Calculated properties

Q: What does r2SCAN give for tetragonal Bi1 Mg2 Pd2 (P4/mbm, No. 127)?
A: The elastic constant (C11) is 128 GPa, the elastic constant (C12) is 70.8 GPa, the elastic constant (C13) is 67.9 GPa, the elastic constant (C33) is 107 GPa, the elastic constant (C44) is 37.8 GPa and the elastic constant (C66) is 23.7 GPa.